formula & symmetry & method & electron effective mass [electron masses] \\
\hline
TiRuTe (titanium ruthenium telluride) & F4̄3m & PBEsol & 0.62 \\